Q: What does transition-state theory on optB88-vdW//r²SCAN+rVV10 give for (1-ethyl-1,4-cyclohexadiene)(ethylbenzene)ruthenium adsorbed on methylated amorphous SiO2 as a model for SiOCH, with 2.8 Si–CH3 nm⁻² and 1.4 OH nm⁻² (at a gas pressure of 10 Pa, in a 1.45 nm² simulation cell) (remark: not checked against measurements; one patch of a glass that a learned potential made; the slab may have a lower form)?
A: The log₁₀ of the equilibrium fractional surface coverage of the undissociated molecule at 250 °C, reactions excluded is -4.6.

Task: estimate the transition-state theory on HSE06-D3(BJ)//r²SCAN+rVV10 result for (benzene)(1,3-cyclohexadiene)ruthenium adsorbed on amorphous Si3N4 with 4.3×10¹⁴ cm⁻² NH2 and 4.3×10¹⁴ cm⁻² NH (at a gas pressure of 10 Pa, in a 1.16 nm² simulation cell) (remark: not checked against measurements; one patch of a glass that a learned potential made; the slab has a lower form).
Answer: log₁₀ of the equilibrium fractional surface coverage of the undissociated molecule at 250 °C, reactions excluded -5.0

Task: estimate the transition-state theory on optB88-vdW//r²SCAN+rVV10 result for tetrakis(ethylmethylamido)hafnium adsorbed on a full inhibitor layer of 3-hexyne (bound by hexyne → C6H9* + ½ H2; 3.2 per nm²) on bare ruthenium(0001) (at a gas pressure of 10 Pa, in a 1.57 nm² simulation cell) (remark: not checked against measurements; with estimated vibrations).
Answer: log₁₀ of the equilibrium fractional surface coverage of the undissociated molecule at 250 °C, reactions excluded -7.2

Q: What does transition-state theory on r²SCAN+rVV10 give for HfCl4 adsorbed on a full inhibitor layer of diethyl sulfide (bound by Et2S → C2H5S* + C2H5*; 2.7 per nm²) on bare tungsten(110) (at a gas pressure of 10 Pa, in a 1.48 nm² simulation cell) (remark: not checked against measurements; with estimated vibrations)?
A: The log₁₀ of the equilibrium fractional surface coverage of the undissociated molecule at 250 °C, reactions excluded is -8.5.